DFT results

According to Boltzmann equation in r2SCAN, rock-salt TiN in Fm-3m (temperature: 300, grain: 5) (remark: without scattering by electrons; metallic, and in good metals electrons carry most of the heat; the lattice part leaves out scattering by electrons, so may be too high) has an orientation-averaged phonon thermal conductivity at 300 K from r²SCAN Boltzmann transport calculations of 90.20 W/(m K), a lattice thermal conductivity along the least conductive direction at 300 K (BTE, r2SCAN) of 90.20 W/(m K), a max/min LTC anisotropy at 300 K (DFT-r2SCAN + BTE) of 1.00 and an orientationally averaged lattice thermal conductivity κ$_{lat}$ for 5 nm grains at 300 K from the Boltzmann transport equation with r2SCAN of 5.01 W/(m K). Measurements on it find a thermal conductivity of 29.1 W/(m K) (fcc). According to r2SCAN, a (10$\bar{1}$3) slab of Zr$_5$N$_4$ in P$\bar{3}$m1, no. 164 has a specific surface energy of 1.56 J m-2.